First-principles data

According to r2SCAN+rVV10, a surface Al atom (bonded to 6 Ru and 3 Al, and to Ru of the adsorbate; 0.2 Å below the adsorbate-free surface's top heavy atom; one of 2 alike) beside intact adsorbed (benzene)(1,3-cyclohexadiene)ruthenium on clean (110)-oriented RuAl surface (surface concentration Γ = 1.00 nm⁻²) (remark: partly dissociated, with a bond stretched by over 18%; at best metastable, as a reacted form is lower) has a shortest Al-Ru bond distance of 2.43 angstrom, an Al-Ru bond length (max) of 2.61 angstrom, a minimum Al–Al bond length of 2.78 angstrom, a max. Al-Al bond distance of 2.95 angstrom and an interatomic distance of the Al-Ru bond (substrate to adsorbate) of 2.58 angstrom.